Calculated properties

compound	symmetry	case	method	remark	result
parallel-plate capacitor of wurtzite-type Zn$_{0.67}$Mg$_{0.33}$O(0001) with both Ta(110) plates grounded	-	8 cation layers, ordered zigzag-chain alloy, bcc Ta electrodes lattice-matched to the film, monodomain	r2SCAN+rVV10	not checked against measurements; an interface reacted; carriers spilled into the film in r2SCAN+rVV10, so barriers and fields reflect a pinned band edge, not the interface	out-of-plane electric field in the film (negative if it opposes the polarization) 0.6 MV/cm
α-cristobalite SiO2(101) with 4.9 single silanols per nm²	-	band of the bend of OH bonded to Hf and Si (one mode per cell) at the reacting site after the step O-HfCl3* + Me2NNH2 → O-HfCl2(NHNMe2)* + HCl (earlier: HfCl4 binds at O-H and loses Cl as HCl), 1.6 nm² cell	DFT-PBEsol	not checked against measurements; the product may have lower forms	infrared intensity (per cell, field normal to the surface) 27 km/mol
clean (010) face of α-MoO$_{3}$	-	recoil ejection of O from the surface, momentum imparted along the outward normal to O lying 1.95 Å below the uppermost atom and held to the surface by 2 O-Mo bonds, 1.29 nm² surface cell at 0 K	r2SCAN molecular dynamics	not checked against measurements	threshold recoil energy 10.1 eV; ratio of the threshold recoil energy to the frozen-atom removal energy 1.40
ZB GaAs	-	O-vacancy pair (O$_{As}$–Vac$_{Ga}$), total magnetization (μB): 1 for q = -1, 0 for q = -2	DFT-r2SCAN	such barriers missed their lab check, and real ones can be far lower	classical capture barrier from the configuration-coordinate curves (electron capture at charge -1) 0.34 eV; Marcus capture barrier (electron capture at charge -1) 0.59 eV; Marcus capture barrier (hole capture at charge -2) 0.15 eV
the reaction Ti(Cp)* → Ti* + (Cp)* on Si/Ti-terminated Ti5Si3(0001)	-	-	rev-vdW-DF2	this method missed its lab check	activation barrier from the adsorbed reactant 1.30 eV
h-BN	P6$_{3}$/mmc, #194	N-vacancy pair (N$_{B}$–Vac$_{B}$), at the measured lattice, charge 0, spin 1/2, about Cs symmetry, nucleus: B with 3 N at 1.38 to 1.55 Å, 3.7 Å from the atom with the most spin	DFT-HSE06	-	quadrupole coupling eQVzz/h of ¹¹B 2.91 MHz; field-gradient asymmetry η 0.85; net spin on the atom (in its Voronoi cell) 0.010 electrons; net s spin on the atom (in its PAW sphere) 0.001 electrons; net p spin on the atom (in its PAW sphere) 0.005 electrons
aqueous oxidation of the Ge-Ge bond of Ge(OGeH3)3-GeH3 (a cluster model of germanium under its native oxide) by H2O2	-	multistep oxidation in 1 M etchant with 3 extra explicit solvent waters	r2SCAN-D4/SMD//B3LYP-D4	this method missed its lab check	Gibbs energy of the reactant complex relative to the separated reactants (25 °C) 11.4 kJ/mol; Gibbs energy of the intermediate relative to the separated reactants (adduct, 25 °C) 63.5 kJ/mol; Gibbs energy of the second transition state relative to the separated reactants (Ge-O forms, Ge-Ge breaks, O-O breaks and H transfer, 25 °C) 73.2 kJ/mol; Gibbs energy of the product complex relative to the separated reactants (25 °C) -352.2 kJ/mol
sapphire (Al$_{2}$O$_{3}$)	-	Ta at an interstitial site (Ta$_{i}$), charge +1, spin 1, about S6 symmetry, nucleus: O with 4 Al at 1.87 to 2.23 Å and 1 Ta at 2.15 Å, 2.15 Å from the atom with the most spin, mean of 6 alike	r2SCAN on HSE06 geometries	in a test radical the isotropic part was over 25% off the all-electron value	isotropic ¹⁷O hyperfine coupling a -3.02 MHz; axial ¹⁷O hyperfine coupling b (A∥ = a + 2b) 2.28 MHz